Computed values

ωB97X-D3(BJ) predicts that the reactant complex of the gas-phase ligand exchange HfF4 + SiH3N(CH3)2 → Hf(N(CH3)2)F3 + SiH3F (singlet) has a Si-F distance (bond that the reaction forms) of 2.94 Å and a Si-F Mayer bond order (bond that the reaction forms) of 0.03. ωB97X-D3(BJ) predicts that gaseous SiF2(NiPr2)⁺ (singlet, cation of: (diisopropylamido)difluorosilicon) has a Si-F distance (center to ligand) of 1.556 Å, a Si-N distance of 1.636 Å, a F-Si-F angle of 108 degrees and a F-Si-N angle of 126 degrees. ωB97X-D3(BJ) predicts that the transition state of the gas-phase ligand exchange MoF6 + SiCl4 → MoClF5 + SiCl3F (singlet path) has a Si-F distance (forming bond) of 1.76 Å and a Si-F Mayer bond order (forming bond) of 0.69. ωB97X-D3(BJ) gives gaseous SiF3(OCH2CF3) (name: trifluoro(2,2,2-trifluoroethoxy)silane) a Si-F distance (center to ligand) of 1.572 Å, a Si-O distance of 1.611 Å, a smallest F-Si-F angle of 108 degrees, a largest F-Si-F angle of 109 degrees, a smallest F-Si-O angle of 108 degrees and a largest F-Si-O angle of 113 degrees. ωB97X-D3(BJ) predicts that gaseous SiFBr2 (name: dibromofluorosilyl radical) has a Si-F distance of 1.595 Å, a Si-Br distance (center to ligand) of 2.201 Å, a Br-Si-Br angle of 111 degrees and a Br-Si-F angle of 108 degrees. B3LYP-D4/C-PCM predicts that the first transition state in the aqueous cleavage of the Si-F bond of Si(OH)3-F by H3PO4 (3 further explicit waters, etchant at 1 mol/L, associative path; at this point: Si-O forms) has a Si-F distance (bond to the leaving group) of 1.639 Å, a magnitude of the imaginary frequency of 132 cm-1, a Si-O distance (forming bond) of 2.303 Å and an angle between the forming bond and the bond to the leaving group of 178 degrees. B3LYP-D4/C-PCM predicts that the second transition state in the aqueous cleavage of the Si-F bond of SiF3-F by NH3 (3 further explicit waters, etchant at 1 mol/L, associative path; at this point: 2 H transfers) has a Si-F distance (bond to the leaving group) of 1.674 Å and a magnitude of the imaginary frequency of 686 cm-1. ωB97X-D3(BJ) gives the gas-phase formation of Ru(SiH3)F4 and SiH3F from RuF5 and Si2H6 by silylation a Si-F distance (new bond in the second product) of 1.61 Å, a Si-F Mayer bond order (new bond in the second product) of 1.06 and a Hirshfeld charge on the Si in the second product of 0.43 e. ωB97X-D3(BJ) gives the transition state for conversion of SiF4 and HCl into SiClF3 and HF by homogeneous vapor-phase protonolysis (singlet path) a Si-F distance (breaking bond) of 1.78 Å, a Si-F Mayer bond order (breaking bond) of 0.76, a H-Cl distance (breaking bond) of 1.46 Å, a H-Cl Mayer bond order (breaking bond) of 0.60, a Si-Cl distance (forming bond) of 2.32 Å and a Si-Cl Mayer bond order (forming bond) of 0.70. ωB97X-D3(BJ) predicts that gaseous SiF3(NH2)⁺ (doublet, cation of: aminotrifluorosilane) has a Si-F distance (center to ligand) of 1.547 Å, a Si-N distance of 1.850 Å, a F-Si-F angle of 115 degrees and a F-Si-N angle of 103 degrees. B3LYP-D4/C-PCM predicts that the intermediate in the aqueous cleavage of the Si-F bond of SiH2(SiH3)-F (a cluster model of silicon after a halogen's etch) by acid hydrolysis with H3O⁺ (3 further explicit waters, etchant at 1 mol/L, associative path; at this point: adduct) has a Si-F distance (bond to the leaving group) of 1.678 Å, a Si-O distance (new bond) of 2.397 Å and an angle between the new bond and the bond to the leaving group of 175 degrees. PBE0-D3(BJ) predicts that gaseous SiF3(NHtBu) has a Si-F distance (centre to ligand) of 1.578 Å, a Si-N distance (centre to ligand) of 1.670 Å, an intrinsic atomic orbital charge on the central Si of 1.98 e and a Bader charge on the central Si of 3.29 e. PBE0-D3(BJ) gives gaseous SiF4(PMe3) a Si-F distance (centre to ligand) of 1.608 Å, a Si-P distance (centre to ligand) of 2.457 Å, an intrinsic atomic orbital charge on the central Si of 1.92 e and a Bader charge on the central Si of 3.28 e. B3LYP-D4/C-PCM gives the second transition state in the aqueous cleavage of the Si-F bond of Si(OSiH3)3-F (a cluster model of fluorinated SiO2) by water (helped by HF) (3 further explicit waters, etchant at 1 mol/L, associative path; at this point: Si-F breaks) a Si-F distance (bond to the leaving group) of 2.088 Å and a magnitude of the imaginary frequency of 128 cm-1. B3LYP-D4/C-PCM gives the first intermediate in the aqueous cleavage of the Si-F bond of Si(OSiH3)3-F (a cluster model of fluorinated SiO2) by water (helped by F⁻) (3 further explicit waters, etchant at 1 mol/L, associative path; at this point: adduct) a Si-F distance (bond to the leaving group) of 1.736 Å. ωB97X-D3(BJ) predicts that the transition state of the gas-phase reaction MoOCl4 + SiF(OSiH3)3 → Mo(OSi(OSiH3)3)Cl4F (singlet path; second reactant: a molecular model of a fluoride; surface modeled: silica) has a Si-F distance (breaking bond) of 1.86 Å, a Si-F Mayer bond order (breaking bond) of 0.55, a Mo-F distance (forming bond) of 2.15 Å, a Mo-F Mayer bond order (forming bond) of 0.32, a Si-O distance (forming bond) of 1.90 Å and a Si-O Mayer bond order (forming bond) of 0.57. B3LYP-D4/C-PCM gives the intermediate in the aqueous cleavage of the Si-F bond of Si(SiH3)3-F (a cluster model of silicon after a halogen's etch) by HO2⁻ (keeping its O-O bond) (3 further explicit waters, etchant at 1 mol/L, associative path; at this point: adduct) a Si-F distance (bond to the leaving group) of 1.825 Å, a Si-O distance (new bond) of 1.848 Å and an angle between the new bond and the bond to the leaving group of 175 degrees. B3LYP-D4/C-PCM gives the second transition state in the aqueous cleavage of the Si-F bond of SiH2(SiH3)-F (a cluster model of silicon after a halogen's etch) by OH⁻ (3 further explicit waters, etchant at 1 mol/L, associative path; at this point: Si-F breaks) a Si-F distance (bond to the leaving group) of 2.153 Å and a magnitude of the imaginary frequency of 115 cm-1. ωB97X-D3(BJ) gives the gas-phase TS connecting the reactants HF and SiH(OSiH3)3 with the products H2 and SiF(OSiH3)3 (singlet path; second reactant: a molecular model of a hydride; surface modeled: silica) a Si-F distance (forming bond) of 2.03 Å and a Si-F Mayer bond order (forming bond) of 0.46. B3LYP-D4/C-PCM predicts that the second intermediate in the aqueous cleavage of the Si-F bond of SiF3-F by HO2⁻ (keeping its O-O bond) (3 further explicit waters, etchant at 1 mol/L, associative path; at this point: adduct) has a Si-F distance (bond to the leaving group) of 1.684 Å. B3LYP-D4/C-PCM gives the first intermediate in the aqueous cleavage of the Si-F bond of SiF3-F by NH3 (3 further explicit waters, etchant at 1 mol/L, associative path; at this point: adduct) a Si-F distance (bond to the leaving group) of 1.634 Å, a Si-O distance (new bond) of 1.664 Å and an angle between the new bond and the bond to the leaving group of 122 degrees. ωB97X-D3(BJ) gives the transition state for gas-phase ligand exchange between MoF6 and SiH2Cl2 to give MoHF5 and SiHCl2F (singlet path) a Si-F distance (forming bond) of 2.03 Å and a Si-F Mayer bond order (forming bond) of 0.36. B3LYP-D4/C-PCM gives the third transition state in the aqueous cleavage of the Si-F bond of SiF3-F by H3PO4 (3 further explicit waters, etchant at 1 mol/L, associative path; at this point: Si-F breaks and H transfer) a Si-F distance (bond to the leaving group) of 2.435 Å and a magnitude of the imaginary frequency of 49 cm-1. ωB97X-D3(BJ) predicts that the gas-phase protolysis SiF4 + N2H4 → SiF3NHNH2 + HF has a Si-F distance (reacting bond in the first reactant) of 1.57 Å, a Si-F Mayer bond order (reacting bond in the first reactant) of 1.20, a Hirshfeld charge on the Si in the first reactant of 0.69 e, a H-N distance (reacting bond in the second reactant) of 1.02 Å and a H-N Mayer bond order (reacting bond in the second reactant) of 0.99. PBE0-D3(BJ) gives gaseous SiF3(OSiMe3) a Si-F distance (centre to ligand) of 1.574 Å, a Si-O distance (centre to ligand) of 1.580 Å, an intrinsic atomic orbital charge on the central Si of 2.07 e and a Bader charge on the central Si of 3.33 e. ωB97X-D3(BJ) gives gaseous SiF2(NCO) (name: difluoro(isocyanato)silicon) a Si-F distance (center to ligand) of 1.591 Å, a Si-N distance of 1.702 Å, a F-Si-F angle of 107 degrees and a F-Si-N angle of 108 degrees. ωB97X-D3(BJ) predicts that gaseous SiF2(OEt)⁺ (singlet, cation of: ethoxodifluorosilicon) has a Si-F distance (center to ligand) of 1.538 Å, a Si-O distance of 1.530 Å, a F-Si-F angle of 114 degrees, a smallest F-Si-O angle of 120 degrees and a largest F-Si-O angle of 126 degrees. ωB97X-D3(BJ) predicts that the gas-phase TS connecting the reactants WF6 and Si(OCH3)(OSiH3)3 with the products W(CH3O)F5 and SiF(OSiH3)3 (singlet path; second reactant: a molecular model of a methoxy group; surface modeled: silica) has a Si-F distance (forming bond) of 1.85 Å and a Si-F Mayer bond order (forming bond) of 0.53.